| Formula | Symmetry | Functional | Average volume per atom [Å^3/atom] |
|---|---|---|---|
| Rb2K2Co3O6 | C2/m | PBE+U | 18.2 |